[r2SCAN+D3(BJ)] monoclinic SnIn2CdAsP3 [#8] (remark: doubtful: it includes the strain energy of another functional's geometry): mixing energy relative to CdIn2SnAs4 and CdIn2SnP4 in the I-42m structure = 2.446 meV atom⁻¹